Computed values

Calculations on In2BP3O12 in P63/m with DFT (r2SCAN) yield a specific heat at constant volume at 298 K of 0.532 J/(g K).
With DFT (r2SCAN), we obtain for CuPdO2 in Pmna a specific heat at constant volume at 298 K of 0.381 J/(g K).
Calculations on Ag2GeS3 in Cmc21 with DFT (r2SCAN) yield a specific heat at constant volume at 298 K of 0.358 J/(g K).
Calculations on ZrTi2O6 in Cm with DFT (r2SCAN) yield a specific heat at constant volume at 298 K of 0.587 J/(g K).
Calculations on Ni2ZrSnO6 in R3 with r2SCAN+U yield a specific heat at constant volume at 298 K of 0.455 J/(g K).
With r2SCAN+U, we obtain for Cu6CrO8 in Pm-3 a specific heat at constant volume at 298 K of 0.517 J/(g K).
With DFT (r2SCAN), we obtain for Ti(AsO4)F in C2/c a specific heat at constant volume at 298 K of 0.617 J/(g K).
With r2SCAN+rVV10, we obtain for Sr2SeS in R-3m a specific heat at constant volume at 298 K of 0.334 J/(g K).
With r2SCAN+rVV10, we obtain for C2H6N4O4PRb in Fdd2 a specific heat at constant volume at 298 K of 0.782 J/(g K).
With DFT (r2SCAN), we obtain for double perovskite La2MgPtO6 a specific heat at constant volume at 298 K of 0.334 J/(g K).
Calculations on CsNdCdTe3 in Cmcm with r2SCAN+rVV10 yield a specific heat at constant volume at 298 K of 0.190 J/(g K).
With DFT (r2SCAN), we obtain for Ca3TeO6 (tricalcium tellurate) in R-3 a specific heat at constant volume at 298 K of 0.558 J/(g K).
Calculations on Ba2SeF2 in I4/mmm with r2SCAN+rVV10 yield a specific heat at constant volume at 298 K of 0.301 J/(g K).
With r2SCAN+rVV10, we obtain for MgGaAlTeSe3 in P1 a specific heat at constant volume at 298 K of 0.332 J/(g K).
Calculations on Al2SiTe in I-42d with r2SCAN+rVV10 yield a specific heat at constant volume at 298 K of 0.418 J/(g K).
Calculations on SrCuScSe2S in Cmcm with DFT (r2SCAN) yield a specific heat at constant volume at 298 K of 0.367 J/(g K).
With DFT (r2SCAN), we obtain for Na2PtO2 in Immm a specific heat at constant volume at 298 K of 0.378 J/(g K).
Calculations on NaSrP in P-62m with r2SCAN+rVV10 yield a specific heat at constant volume at 298 K of 0.499 J/(g K).
Calculations on RbTlMgF4 in I4mm with DFT (r2SCAN) yield a specific heat at constant volume at 298 K of 0.402 J/(g K).
Calculations on KBrF4 (potassium tetrafluoridobromate(III)) in I4/mcm with DFT (r2SCAN) yield a specific heat at constant volume at 298 K of 0.681 J/(g K).
With r2SCAN+rVV10, we obtain for Ba2Sr2BiSbO in I4mm a specific heat at constant volume at 298 K of 0.212 J/(g K).
With r2SCAN+U, we obtain for MgMnGe2O6 in C2/c a specific heat at constant volume at 298 K of 0.571 J/(g K).
With DFT (r2SCAN), we obtain for CsKC4N6 in C2/c a specific heat at constant volume at 298 K of 0.668 J/(g K).
With r2SCAN+rVV10, we obtain for Ba2ScAlTe5 in Cmc21 a specific heat at constant volume at 298 K of 0.220 J/(g K).